DFT results

When GaSb$_{3}$Sr$_{3}$ (Cmce) is calculated with r2SCAN+rVV10, the electron effective mass is 0.43 m0.
When Ba$_{3}$As$_{2}$ (barium arsenide) (I$\bar{4}$2d) is calculated with r2SCAN+rVV10, the electron effective mass is 0.53 m0.
We ran r2SCAN+rVV10 on monoclinic MnC6O2N6H8 (C2/m, no. 12) and found that its electron effective mass is 23.00 m0.
When Cs3Zn2CoF9 (R-3m) is calculated with r2SCAN+U, the electron effective mass is 12.00 m0.
We ran DFT-r2SCAN on Cu$_{3}$F$_{12}$PdRb$_{2}$ (R$\bar{3}$m) and found that its electron effective mass is 8.20 m0.
We ran r2SCAN+rVV10 on FrAlS2 (C2/c) and found that its electron effective mass is 0.30 m0.
We ran DFT-r2SCAN on BaBiLiS$_{3}$ (Pnma) and found that its electron effective mass is 0.37 m0.
We ran DFT-r2SCAN on PaON (F-43m) and found that its electron effective mass is 1.50 m0.
When Li$_{2}$RuO$_{3}$ (lithium ruthenate) (C2/c) is calculated with DFT-r2SCAN, the electron effective mass is 1.90 m0.
When C6H21Cl3N2 (P21) is calculated with r2SCAN+rVV10, the electron effective mass is 0.92 m0.
When F$_{8}$Pu$_{2}$Zn (C2/m) is calculated with DFT-r2SCAN, the electron effective mass is 41.00 m0.
We ran DFT-r2SCAN on α-strontium cyanamide and found that its electron effective mass is 0.66 m0.
When Ag$_{3}$Cl$_{7}$Re (Cm) is calculated with r2SCAN+rVV10, the electron effective mass is 2.60 m0.
We ran r2SCAN+rVV10 on DyNaTe$_{2}$ (R$\bar{3}$m) and found that its electron effective mass is 0.45 m0.
We ran r2SCAN+rVV10 on Ge$_{2}$PtSe$_{2}$Te$_{2}$ (C2/m) and found that its electron effective mass is 0.12 m0.
We ran r2SCAN+rVV10 on Hg2BrCl (I4mm) and found that its electron effective mass is 0.46 m0.